Calculated properties

rev-vdW-DF2 predicts that the reaction Nb(CH3)Cl* → NbCl* + CH3* on Si-terminated NbSi2(10-12) has a stretched Nb-C bond length in the TS geometry (bond breaking) of 3.50 Å, an absolute value of the transition-state imaginary frequency, frozen slab of 112 cm^-1, a net Bader charge on the adsorbate in the activated complex of 0.10 e and a zero-point energy correction to the forward activation energy of -0.02 eV.